Calculated properties

HSE03 gives a 2D slab of SnSSe (parallel bilayer, S-on-S stacking) (remark: doubtful) an electron affinity of 4.96 eV. r2SCAN gives a 2D slab of InSbSeTe2 (remark: doubtful) an electron affinity of 4.88 eV. HSE06@PBE gives a 2D slab of bismuth telluride Bi2Te3 (parallel bilayer, Te-on-Te stacking) an electron affinity of 4.10 eV. LDA gives a sheet of ZrS2 (two layers, parallel, S over a deeper S) an electron affinity of 5.67 eV. PBE+D3 gives a sheet of CdCl2 (two layers, turned 180°, Cl over a deeper Cl) an electron affinity of 4.32 eV. r²SCAN+D3(BJ) predicts that a 2D slab of tin oxide SnO2 (two monolayers stacked with a 180° twist, oxygen above tin) (remark: doubtful) has an electron affinity of 5.80 eV. r2SCAN predicts that a 2D slab of indium selenide InSe has an electron affinity of 4.25 eV. PBE+D3(BJ) predicts that a sheet of MoSSe (two layers, parallel, Se over Mo) (remark: doubtful) has an electron affinity of 4.99 eV. r2SCAN gives a 2D slab of molybdenum telluride MoTe2 (two monolayers stacked with a 180° twist, tellurium above tellurium) an electron affinity of 3.84 eV. PBE+D3(BJ) predicts that a 2D slab of indium telluride InTe (untwisted bilayer, Te facing a hollow of the other layer) (remark: doubtful) has an electron affinity of 3.97 eV. SCAN predicts that a 2D slab of thallium oxide Tl2O (2L, θ = 180°, Tl aligned over a deeper Tl atom) has an electron affinity of 3.95 eV. r2SCAN gives a 2D slab of Bi2Se2Te an electron affinity of 4.68 eV. HSE06@PBE predicts that a sheet of WSe2 (two layers, parallel, Se over W) (remark: doubtful) has an electron affinity of 3.36 eV. PBE+D3(BJ) gives a 2D slab of BiInSeTe2 (two monolayers stacked with a 180° twist, tellurium above selenium) (remark: doubtful) an electron affinity of 5.08 eV. PBE+D3(BJ) predicts that a 2D slab of ScSbSeTe2 (bilayer, parallel stacking, Se over Sc) (remark: doubtful) has an electron affinity of 5.26 eV. revPBE+D3(BJ) predicts that a 2D slab of Sb2Se3 (bilayer, parallel stacking, Se over Sb) has an electron affinity of 4.70 eV. LDA gives a 2D slab of platinum selenide PtSe2 (untwisted bilayer, Se over a subsurface Se site of the other layer) an electron affinity of 4.77 eV. PBE+D3(BJ) gives a 2D slab of BiSbSeTe2 (two monolayers stacked with a 180° twist, tellurium above antimony) (remark: doubtful) an electron affinity of 4.40 eV. HSEsol predicts that a 2D slab of tin sulfide SnS2 has an electron affinity of 5.05 eV. PBE+D3(BJ) predicts that a 2D slab of ordered In0.5Ga0.5S (parallel bilayer, S-on-S stacking) (remark: doubtful) has an electron affinity of 4.79 eV. RPBE+D3 predicts that a 2D slab of Bi2Te2S (parallel bilayer, Te-on-Te stacking) has an electron affinity of 4.37 eV. rev-vdW-DF2 predicts that a sheet of GeSb2Te4 (remark: doubtful) has an electron affinity of 4.39 eV. PBE predicts that a 2D slab of vanadium telluride VTe2 has an electron affinity of 4.77 eV. PBE+D3 predicts that a 2D slab of Sb2SeTe2 (two monolayers stacked with a 180° twist, selenium above tellurium) (remark: doubtful) has an electron affinity of 3.78 eV.